DFT results

Crystal & Case & Theory & Remark & Result \\
\hline
amorphous Al2O3 with 7.2 OH per nm² & tricarbonyl(cycloheptatriene)molybdenum adsorbed on a full inhibitor layer of aniline (bound by aniline + OH* → C6H6N* + H2O; 4.5 per nm²), less one molecule per cell,, 1.11 nm² cell & transition-state theory on HSE06-D3(BJ)//r2SCAN+rVV10 & not checked against measurements; one patch of a glass that a learned potential made; the slab has a lower form; with estimated vibrations & Arrhenius activation energy of molecular desorption (250 °C) 0.63 eV; log10 of the rate constant of molecular desorption in s⁻¹ (150 °C) 10.4; log10 of the rate constant of molecular desorption in s⁻¹ (250 °C) 11.8; log10 of the rate constant of molecular desorption in s⁻¹ (350 °C) 12.8 \\
bare Cu(111) surface & (diisopropylamino)silane adsorbed, 0.88 nm² cell & transition-state theory on optB88-vdW//r2SCAN+rVV10 & not checked against measurements & Arrhenius activation energy of molecular desorption (250 °C) 0.71 eV; log10 of the rate constant of molecular desorption in s⁻¹ (150 °C) 10.2; log10 of the rate constant of molecular desorption in s⁻¹ (250 °C) 11.9; log10 of the rate constant of molecular desorption in s⁻¹ (350 °C) 13.0 \\
bare Co(0001) surface & (cyclopentadienyl)tris(dimethylamido)hafnium adsorbed, 0.84 nm² cell & transition-state theory on r2SCAN+rVV10 & crowded by its periodic images & Arrhenius activation energy of molecular desorption (250 °C) 2.00 eV; log10 of the prefactor of molecular desorption in s⁻¹ (250 °C) 22.6; log10 of the rate constant of molecular desorption in s⁻¹ (150 °C) -1.2; log10 of the rate constant of molecular desorption in s⁻¹ (250 °C) 3.3; log10 of the rate constant of molecular desorption in s⁻¹ (350 °C) 6.4; log10 of the rate constant of molecular desorption in s⁻¹ (450 °C) 8.6 \\
Cu$_{2}$O(100) with a bridging OH density of 5.6 nm⁻², as a model of the native oxide on Cu & MoOCl4 adsorbed, 1.43 nm² cell & transition-state theory on optB88-vdW//r2SCAN+rVV10 & not checked against measurements; an electron probably moves on adsorption & Arrhenius activation energy of molecular desorption (250 °C) 2.23 eV; log10 of the rate constant of molecular desorption in s⁻¹ (150 °C) -9.5; log10 of the rate constant of molecular desorption in s⁻¹ (250 °C) -4.4; log10 of the rate constant of molecular desorption in s⁻¹ (350 °C) -1.0; log10 of the rate constant of molecular desorption in s⁻¹ (450 °C) 1.5 \\
bare W(110) surface & W(CO)6 adsorbed, 1.13 nm² cell & transition-state theory on optB88-vdW//r2SCAN+rVV10 & not checked against measurements; the adsorbed molecule has a nearly broken bond & Arrhenius activation energy of molecular desorption (250 °C) 4.46 eV; log10 of the rate constant of molecular desorption in s⁻¹ (150 °C) -33.3; log10 of the rate constant of molecular desorption in s⁻¹ (250 °C) -23.1; log10 of the rate constant of molecular desorption in s⁻¹ (350 °C) -16.2; log10 of the rate constant of molecular desorption in s⁻¹ (450 °C) -11.3 \\
bare TiN(100) & bis(ethylbenzene)molybdenum adsorbed on a full inhibitor layer of acetic acid (bound by AcOH → C2H3O2* + ½ H2; 5.6 per nm²), less one molecule per cell,, 1.78 nm² cell & transition-state theory on r2SCAN+rVV10 & not checked against measurements; with estimated vibrations & Arrhenius activation energy of molecular desorption (250 °C) 0.96 eV; log10 of the prefactor of molecular desorption in s⁻¹ (250 °C) 18.4; log10 of the rate constant of molecular desorption in s⁻¹ (150 °C) 7.0; log10 of the rate constant of molecular desorption in s⁻¹ (250 °C) 9.2; log10 of the rate constant of molecular desorption in s⁻¹ (350 °C) 10.7 \\
a-SiO$_{2}$ with a surface OH coverage of 4.1 per nm² & bis(ethylcyclopentadienyl)ruthenium adsorbed on a full inhibitor layer of dichlorodimethylsilane (bound by SiMe2Cl2 + H* → SiC2H6Cl* + HCl; 2.8 per nm²), less one molecule per cell,, 1.45 nm² cell & transition-state theory on HSE06-D3(BJ)//r2SCAN+rVV10 & not checked against measurements; one patch of a glass that a learned potential made; the slab has a lower form; with estimated vibrations & Arrhenius activation energy of molecular desorption (250 °C) 0.82 eV; log10 of the rate constant of molecular desorption in s⁻¹ (150 °C) 8.4; log10 of the rate constant of molecular desorption in s⁻¹ (250 °C) 10.3; log10 of the rate constant of molecular desorption in s⁻¹ (350 °C) 11.6 \\
NH$_{2}$/NH-terminated amorphous Si$_{3}$N$_{4}$ (4.3 NH$_{2}$/nm², 4.3 NH/nm²) & MoCl5 adsorbed on a full inhibitor layer of HCOOH (bound by HCOOH + NH2* → CHO2* + NH3; 4.3 per nm²), less one molecule per cell,, 1.16 nm² cell & transition-state theory on r2SCAN+rVV10 & not checked against measurements; one patch of a glass that a learned potential made; the slab has a lower form; with estimated vibrations & Arrhenius activation energy of molecular desorption (400 °C) 1.28 eV; log10 of the prefactor of molecular desorption in s⁻¹ (400 °C) 17.6; log10 of the rate constant of molecular desorption in s⁻¹ (250 °C) 5.3; log10 of the rate constant of molecular desorption in s⁻¹ (400 °C) 8.1; log10 of the rate constant of molecular desorption in s⁻¹ (550 °C) 9.8 \\
bare Ge(100) in the p(2×2) buckled-dimer reconstruction & Ge2H6 adsorbed, 1.28 nm² cell & transition-state theory on r2SCAN+rVV10 & - & Arrhenius activation energy of molecular desorption (250 °C) 0.53 eV; log10 of the prefactor of molecular desorption in s⁻¹ (250 °C) 16.0; log10 of the rate constant of molecular desorption in s⁻¹ (150 °C) 9.6; log10 of the rate constant of molecular desorption in s⁻¹ (250 °C) 10.9; log10 of the rate constant of molecular desorption in s⁻¹ (350 °C) 11.7; log10 of the rate constant of molecular desorption in s⁻¹ (450 °C) 12.2 \\
amorphous InGaZnO4 with 6.9 OH per nm² & (dimethylamino)trimethylsilane adsorbed, 1.16 nm² cell & transition-state theory on ωB97M-V//r2SCAN+rVV10 & not checked against measurements; one patch of a glass that a learned potential made; the slab has a lower form & Arrhenius activation energy of molecular desorption (250 °C) 0.91 eV; log10 of the rate constant of molecular desorption in s⁻¹ (150 °C) 8.4; log10 of the rate constant of molecular desorption in s⁻¹ (250 °C) 10.5; log10 of the rate constant of molecular desorption in s⁻¹ (350 °C) 11.9; log10 of the rate constant of molecular desorption in s⁻¹ (450 °C) 12.9 \\
bare Ru(0001) & H2 adsorbed, 1.01 nm² cell & transition-state theory on r2SCAN+rVV10 & the adsorbed molecule has a nearly broken bond & Arrhenius activation energy of molecular desorption (250 °C) 0.64 eV; log10 of the prefactor of molecular desorption in s⁻¹ (250 °C) 14.7; log10 of the rate constant of molecular desorption in s⁻¹ (150 °C) 7.1; log10 of the rate constant of molecular desorption in s⁻¹ (250 °C) 8.5; log10 of the rate constant of molecular desorption in s⁻¹ (350 °C) 9.5; log10 of the rate constant of molecular desorption in s⁻¹ (450 °C) 10.2 \\
amorphous HfO2 with 6.7 OH per nm² & tetrakis(dimethylamido)hafnium adsorbed on a full inhibitor layer of benzenethiol (bound by PhSH + OH* → C6H5S* + H2O; 4.2 per nm²), 1.19 nm² cell & transition-state theory on optB88-vdW//r2SCAN+rVV10 & not checked against measurements; one patch of a glass that a learned potential made; with estimated vibrations & Arrhenius activation energy of molecular desorption (250 °C) 0.89 eV; log10 of the rate constant of molecular desorption in s⁻¹ (150 °C) 8.5; log10 of the rate constant of molecular desorption in s⁻¹ (250 °C) 10.5; log10 of the rate constant of molecular desorption in s⁻¹ (350 °C) 11.9 \\